{"compound": "LiAg2", "space_group": "P2/m", "system": "neutral V_Ag (next to 10 Ag and 2 Li), 24-atom supercell, Li-rich conditions", "method": "BLYP", "remark": "doubtful: it includes the strain energy of another functional's geometry", "energy of formation [eV]": -0.18}
{"compound": "GaAlO3", "space_group": "R3c", "system": "neutral Al_Ga, 40-atom host supercell, chemical potentials taken from the elemental phases", "method": "MACE-MPA-0 (machine-learned potential)", "energy of formation [eV]": -2.86}
{"compound": "GeHf5N8", "space_group": "Pm", "system": "neutral V_N (site 4 of 8), 28-atom host supercell, chemical potentials taken from the elemental phases", "method": "GGA-PBEsol", "energy of formation [eV]": 1.01}
{"compound": "Mo2SeTe3", "space_group": "P3m1", "system": "neutral V_Te (site 1 of 3), 24-atom host supercell, chemical potentials taken from the elemental phases", "method": "rev-vdW-DF2", "energy of formation [eV]": 2.59}
{"compound": "Rb2Ca2AsSb", "space_group": "P4mm", "system": "neutral V_Ca, biaxially strained by +1.5% in the (001) plane, supercell of 24 atoms, pure-element chemical potentials", "method": "PBE+D3", "remark": "doubtful: it includes the strain energy of another functional's geometry", "energy of formation [eV]": 3.97}
{"compound": "Hg2Mg4Se3Te3", "space_group": "P3m1", "system": "neutral Mg_Hg (next to 4 Te), 48-atom host supercell, chemical potentials taken from the elemental phases", "method": "r²SCAN", "energy of formation [eV]": -1.82}
{"compound": "Mn6TeSe5", "space_group": "R32", "system": "neutral V_Se (site 2 of 2), 24-atom host supercell, chemical potentials taken from the elemental phases", "method": "PET-OMat-S (machine-learned potential)", "energy of formation [eV]": 2.57}
{"compound": "cubic calcium fluoride", "system": "neutral V_F, 24-atom supercell, F-rich conditions", "method": "GGA-PBEsol", "remark": "doubtful: it includes the strain energy of another functional's geometry", "energy of formation [eV]": 6.67}
{"compound": "In3Ga3PAs5", "space_group": "P3m1", "system": "neutral V_In (site 3 of 3), 36-atom host supercell, chemical potentials taken from the elemental phases", "method": "PET-OMat-S+D3(BJ) (machine-learned potential)", "energy of formation [eV]": 2.48}
{"compound": "Sb4Se3Te3", "space_group": "P-1", "system": "neutral Te_Sb (next to 2 Se and 4 Te), 30-atom host supercell, chemical potentials taken from the elemental phases", "method": "PET-OMAD-S (machine-learned potential)", "energy of formation [eV]": 0.61}
{"compound": "Ga4TeSe3", "space_group": "P3m1", "system": "neutral Ga_Te, 32-atom host supercell, chemical potentials taken from the elemental phases", "method": "PET-OMat-S (machine-learned potential)", "remark": "doubtful: it includes the strain energy of another functional's geometry", "energy of formation [eV]": 1.94}
{"compound": "Sn3Si5", "space_group": "P-43m", "system": "neutral V_Si (next to 4 Si), 32-atom supercell, Sn-rich conditions", "method": "GGA-PBE", "energy of formation [eV]": 3.67}